strontium telluride (P6_3/mmc, no. 194)
functional: DFT-PBEsol
V/N: 36.6 Å^3/atom

Ni3CoPdPt (R3m, no. 160)
functional: r²SCAN+rVV10
magnetization M: 0.79 μB per atom

Zn2HfGe (P4/mmm, no. 123)
functional: PET-MAD-S 1.6 (machine-learned potential)
lowest q = 0 optical phonon frequency ν_opt (minus sign if imaginary): 81.26 cm-1

MgHfZnGa (Pmmm), +0.75% biaxial strain in the (010) plane
functional: DFT-r2SCAN
cell length a: 3.920 Å
lattice parameter b: 4.125 Å
lattice parameter c: 4.328 Å
density: 8.018 g/cm³
nearest-neighbor distance averaged over all atoms: 2.845 Å
shortest Zn nearest-neighbour distance: 2.845 Å